Computed values

formula; system; method; remark; NQCC C_Q for Ga-71 [MHz]; electric field gradient asymmetry parameter
amorphous InGaZnO4 of low density (5.24 g/cm³); "Ga atom (with a share of the trapped electrons; neighbours O at 1.88, 1.89 and 1.90 Å; nearest metal Ga at 2.57 Å; 1.6 Å from the defect) at an O vacancy (charge 0; the missing O was bonded to 2 Ga and 2 Zn; nearest metals Ga at 1.5 Å, Ga at 1.6 Å, Zn at 2.5 Å, Zn at 3.3 Å and Zn at 3.6 Å)"; r²SCAN; "such values missed their lab check; a learned potential made the glass"; 15.6; 0.25